DFT results

According to r2SCAN+rVV10, the (10-10) CoNiGe surface (space group P-62m) (22.8 Å slab) has a density of states within about 0.2 eV of the Fermi energy of 0.669 states/eV per atom, a spin polarization near E_F of -43.49 % and a largest local magnetic moment (spin contribution) of 1.700 Bohr magnetons.
At the r2SCAN meta-GGA level, the (10-10) MgCu3Ga2 surface (space group P63/mmc) (7.2 Å slab) (remark: doubtful) shows a density of states within about 0.2 eV of the Fermi energy of 0.414 states/eV per atom.
According to vdW-DF2, the (10-10) surface of In2GaAs2Sb (space group P-3m1) (6.8 Å film) (remark: doubtful) has a density of states within about 0.2 eV of the Fermi energy of 0.451 states/eV per atom.
At the HSE06 hybrid DFT level, the (100) D023 MgAg3 surface (4.1 Å slab) (remark: doubtful) shows a density of states within about 0.2 eV of the Fermi energy of 0.418 states/eV per atom.